Computed values

Calculations on RbKC2O2 in No. 63 (+3% uniaxial strain along [010], other dimensions held) with hybrid DFT (HSE06) yield a mean nearest-neighbor separation of 1.779 Å, a smallest first-neighbour distance of oxygen of 1.300 Å and a largest O–ligand distance in the first coordination shell of 1.303 Å. With DFT (PBEsol), we obtain for FePd2Zn in No. 139 (spins 90° spiral) a mean nearest-neighbor separation of 2.635 Å.